Simulation summary

1. In-Ga-Zn oxide (amorphous, 2:1:2 metal atomic ratio), O atom (bonded to 3 In and 1 Zn; 3.36 Å from the defect) at an O vacancy with one H 2.2 Å away (charge -1; as H on metal; the missing O was bonded to 2 In and 1 Zn; the metals nearest to the vacant site are Zn at 1.7 Å, In at 2.0 Å, In at 2.4 Å, Zn at 2.9 Å and Ga at 3.5 Å): DFT (r2SCAN) (remark: such values missed their lab check; a learned potential made the glass; metals trap two of the electrons, and in HSE06 such forms are almost never as stable as charge +1) C_Q (e²qQ/h) of ¹⁷O 2.45 MHz, quadrupolar asymmetry 0.89
2. gallium zinc oxide (amorphous, 2 Ga per 1 Zn), O atom (bonded to 2 Ga and 1 Zn; 3.48 Å from the defect) at interstitial H (charge -1; as a hydroxyl; nearest metals Zn at 2.2 Å, Zn at 2.5 Å, Ga at 2.5 Å, Ga at 2.7 Å and Ga at 2.7 Å): DFT (r2SCAN) (remark: such values missed their lab check; a learned potential made the glass; the structure isn't a minimum in HSE06; metals trap two of the electrons; includes a lasting rearrangement of the glass) C_Q (e²qQ/h) of ¹⁷O 5.20 MHz, quadrupolar asymmetry 0.60
3. In-Ga-Zn oxide (amorphous, 3:1:1 metal atomic ratio), O atom (bonded to 3 In; 3.69 Å from the defect) at interstitial H (charge -1; as a hydroxyl; nearest metals Zn at 2.4 Å, Zn at 2.7 Å, In at 2.7 Å, In at 2.9 Å and In at 2.9 Å): DFT (r2SCAN) (remark: such values missed their lab check; a learned potential made the glass; metals trap two of the electrons, and in HSE06 such forms are almost never as stable as charge +1; includes a lasting rearrangement of the glass; the sign means little, as η is near 1) C_Q (e²qQ/h) of ¹⁷O 4.74 MHz, quadrupolar asymmetry 0.90
4. indium gallium oxide (amorphous, 1 In per 2 Ga), O atom (bonded to 3 Ga; 2.58 Å from the defect) at interstitial H (charge -1; as H on metal; nearest metals Ga at 1.5 Å, Ga at 2.5 Å, Ga at 3.0 Å, Ga at 3.1 Å and Ga at 3.3 Å): LAK on r2SCAN geometries (remark: such values missed their lab check; a learned potential made the glass; usually not the lowest form at this charge) C_Q (e²qQ/h) of ¹⁷O 5.47 MHz
5. In-Ga-Zn oxide (amorphous, 3:1:2 metal atomic ratio), O atom (bonded to 1 In, 1 Ga and 1 Zn; 2.89 Å from the defect) at an O vacancy holding two H (charge +2; as one H on metal and a hydroxyl; the missing O was bonded to 1 In and 2 Zn; nearest metals Zn at 1.9 Å, Zn at 2.0 Å, In at 2.1 Å, In at 3.3 Å and Ga at 3.4 Å): HSE06 on r2SCAN geometries (remark: such values missed their lab check; a learned potential made the glass; the sign means little, as η is near 1) C_Q (e²qQ/h) of ¹⁷O -4.27 MHz
6. indium gallium oxide (amorphous, 1 In per 5 Ga), O atom (bonded to 3 Ga; 3.13 Å from the defect) at an O vacancy (charge +2; the missing O was bonded to 3 Ga; nearest metals Ga at 2.1 Å, Ga at 2.4 Å, Ga at 3.0 Å, Ga at 3.1 Å and Ga at 3.6 Å): HSE06 on r2SCAN geometries (remark: such values missed their lab check; a learned potential made the glass; includes a lasting rearrangement of the glass) C_Q (e²qQ/h) of ¹⁷O -5.68 MHz
7. gallium zinc oxide (amorphous, 5 Ga per 1 Zn), O atom (bonded to 3 Ga at 1.81 to 1.88 Å) (the lower in coupling of 2 such), quenched sample no. 5, free of defects: DFT (r2SCAN) (remark: such values missed their lab check; a learned potential made the glass) C_Q (e²qQ/h) of ¹⁷O 4.80 MHz, quadrupolar asymmetry 0.57
8. In-Ga-Zn oxide (amorphous, 1:4:1 metal atomic ratio), O atom (bonded to 2 In, 1 Ga and 1 Zn; to 2 In and 1 Ga without the defect; 3.30 Å from the defect) at an O vacancy holding two H (charge +2; as one H on metal and a hydroxyl; the missing O was bonded to 2 Ga and 1 Zn; nearest metals Ga at 1.9 Å, Ga at 2.2 Å, Zn at 2.6 Å, Ga at 3.0 Å and Ga at 3.6 Å): DFT (r2SCAN) (remark: such values missed their lab check; a learned potential made the glass) C_Q (e²qQ/h) of ¹⁷O 1.86 MHz, quadrupolar asymmetry 0.86
9. In-Ga-Zn oxide (amorphous, 1:2:1 metal atomic ratio), O atom (bonded to 2 Ga and 1 Zn; 2.90 Å from the defect) at an O vacancy holding one H (charge -1; as H on metal; the missing O was bonded to 1 In, 1 Ga and 1 Zn; nearest metals Zn at 1.7 Å, Ga at 1.9 Å, In at 2.6 Å, Ga at 3.0 Å and Ga at 3.4 Å): LAK on r2SCAN geometries (remark: such values missed their lab check; a learned potential made the glass; it may ionize in a larger cell; metals trap two of the electrons, and in HSE06 such forms are almost never as stable as charge +1) C_Q (e²qQ/h) of ¹⁷O 4.88 MHz
10. amorphous In-Ga oxide (In:Ga = 2:1), O atom (bonded to 1 In and 2 Ga at 1.88 to 2.11 Å), defect-free, quenched sample 6: DFT (r2SCAN) (remark: such values missed their lab check; a learned potential made the glass) C_Q (e²qQ/h) of ¹⁷O 5.29 MHz, quadrupolar asymmetry 0.68
11. indium zinc oxide (amorphous, 1 In per 2 Zn), O atom (bonded to 1 In and 3 Zn at 1.93 to 2.11 Å), quenched sample no. 4, free of defects: HSE06 on r2SCAN geometries (remark: such values missed their lab check; a learned potential made the glass) C_Q (e²qQ/h) of ¹⁷O 2.93 MHz
12. In-Ga-Zn oxide (amorphous, 5:1:3 metal atomic ratio), O atom (bonded to 2 In and 3 Zn; to 1 In and 3 Zn without the defect; 3.26 Å from the defect) at interstitial H (charge -1; as H on metal; nearest metals Zn at 1.7 Å, In at 1.9 Å, Zn at 2.6 Å, In at 3.2 Å and In at 3.3 Å): DFT (r2SCAN) (remark: such values missed their lab check; a learned potential made the glass; usually not the lowest form at this charge; includes a lasting rearrangement of the glass) C_Q (e²qQ/h) of ¹⁷O 1.98 MHz, quadrupolar asymmetry 0.61
13. In-Ga-Zn oxide (amorphous, 3:2:1 metal atomic ratio), O atom (bonded to 2 In and 2 Zn at 2.03 to 2.23 Å), quenched sample no. 5, free of defects: HSE06 on r2SCAN geometries (remark: such values missed their lab check; a learned potential made the glass) C_Q (e²qQ/h) of ¹⁷O -3.70 MHz
14. amorphous Ga2O3 (a-Ga2O3), O atom (bonded to 3 Ga at 1.80 to 2.10 Å), quenched sample no. 6, free of defects: DFT (r2SCAN) (remark: such values missed their lab check; a learned potential made the glass) C_Q (e²qQ/h) of ¹⁷O 4.95 MHz, quadrupolar asymmetry 0.69
15. indium gallium oxide (amorphous, 1 In per 1 Ga), O atom (bonded to 3 In at 2.15 Å), quenched sample no. 6, free of defects: DFT (r2SCAN) (remark: such values missed their lab check; a learned potential made the glass) C_Q (e²qQ/h) of ¹⁷O 2.64 MHz, quadrupolar asymmetry 0.40
16. gallium zinc oxide (amorphous, 1 Ga per 2 Zn), O atom (bonded to 1 Ga and 2 Zn; 3.94 Å from the defect) at interstitial H (charge -1; as a hydroxyl; nearest metals Zn at 2.4 Å, Zn at 2.4 Å, Zn at 2.7 Å, Zn at 2.9 Å and Ga at 3.3 Å): DFT (r2SCAN) (remark: such values missed their lab check; a learned potential made the glass; metals trap two of the electrons, and in HSE06 such forms are almost never as stable as charge +1; includes a lasting rearrangement of the glass) C_Q (e²qQ/h) of ¹⁷O 5.24 MHz, quadrupolar asymmetry 0.57
17. In-Ga-Zn oxide (amorphous, 2:1:3 metal atomic ratio), O atom (bonded to 3 In; 3.21 Å from the defect) at an O vacancy (charge 0; the missing O was bonded to 2 In and 2 Zn; nearest metals In at 1.6 Å, Zn at 1.8 Å, In at 2.3 Å, Zn at 2.5 Å and Zn at 3.4 Å): LAK on r2SCAN geometries (remark: such values missed their lab check; a learned potential made the glass) C_Q (e²qQ/h) of ¹⁷O 4.19 MHz
18. indium zinc oxide (amorphous, 2 In per 1 Zn), O atom (bonded to 1 In and 3 Zn; 3.51 Å from the defect) at interstitial H (charge +1; as a hydroxyl; nearest metals Zn at 2.4 Å, In at 2.5 Å, Zn at 2.5 Å, In at 2.9 Å and Zn at 3.1 Å): HSE06 on r2SCAN geometries (remark: such values missed their lab check; a learned potential made the glass; the sign means little, as η is near 1) C_Q (e²qQ/h) of ¹⁷O 1.74 MHz
19. gallium zinc oxide (amorphous, 1 Ga per 5 Zn), O atom (bonded to 4 Zn; 3.57 Å from the defect) at an O vacancy (charge +2; the missing O was bonded to 1 Ga and 3 Zn; nearest metals Zn at 2.3 Å, Zn at 2.4 Å, Zn at 2.5 Å, Ga at 3.1 Å and Zn at 3.4 Å): LAK on r2SCAN geometries (remark: such values missed their lab check; a learned potential made the glass; includes a lasting rearrangement of the glass) C_Q (e²qQ/h) of ¹⁷O 1.47 MHz
20. indium zinc oxide (amorphous, 5 In per 1 Zn), O atom (bonded to 3 In; 2.72 Å from the defect) at interstitial H (charge +1; as a hydroxyl; nearest metals In at 2.6 Å, In at 2.6 Å, In at 2.6 Å, In at 2.8 Å and In at 3.4 Å): DFT (r2SCAN) (remark: such values missed their lab check; a learned potential made the glass) C_Q (e²qQ/h) of ¹⁷O 4.82 MHz, quadrupolar asymmetry 0.16
21. gallium zinc oxide (amorphous, 1 Ga per 1 Zn), O atom (bonded to 2 Ga and 2 Zn at 1.88 to 2.12 Å), quenched sample no. 6, free of defects: HSE06 on r2SCAN geometries (remark: such values missed their lab check; a learned potential made the glass) C_Q (e²qQ/h) of ¹⁷O 3.08 MHz
22. In-Ga-Zn oxide (amorphous, 1:3:2 metal atomic ratio), O atom (bonded to 2 In and 2 Ga; 3.40 Å from the defect) at interstitial H (charge +1; as a hydroxyl; nearest metals Zn at 2.5 Å, Zn at 2.5 Å, In at 2.6 Å, In at 2.7 Å and In at 2.8 Å): DFT (r2SCAN) (remark: such values missed their lab check; a learned potential made the glass) C_Q (e²qQ/h) of ¹⁷O -2.85 MHz, quadrupolar asymmetry 0.59
23. indium zinc oxide (amorphous, 1 In per 3 Zn), O atom (bonded to 1 In and 3 Zn; 3.14 Å from the defect) at an O vacancy with one H 3.2 Å away (charge -1; as H on metal; the missing O was bonded to 4 Zn; the metals nearest to the vacant site are Zn at 1.5 Å, Zn at 1.6 Å, Zn at 2.0 Å, Zn at 2.7 Å and Zn at 3.2 Å): HSE06 on r2SCAN geometries (remark: such values missed their lab check; a learned potential made the glass; it may ionize in a larger cell; metals trap two of the electrons, and in HSE06 such forms are almost never as stable as charge +1) C_Q (e²qQ/h) of ¹⁷O 1.85 MHz
24. In-Ga-Zn oxide (amorphous, 2:3:1 metal atomic ratio), O atom (bonded to 2 In and 2 Zn; 3.08 Å from the defect) at an O vacancy with one H 2.5 Å away (charge -1; as H on metal; the missing O was bonded to 2 Ga and 1 Zn; the metals nearest to the vacant site are Ga at 1.4 Å, Zn at 1.6 Å, Ga at 2.9 Å, Ga at 3.4 Å and Zn at 3.4 Å): HSE06 on r2SCAN geometries (remark: such values missed their lab check; a learned potential made the glass; metals trap two of the electrons, and in HSE06 such forms are almost never as stable as charge +1; the sign means little, as η is near 1) C_Q (e²qQ/h) of ¹⁷O -1.52 MHz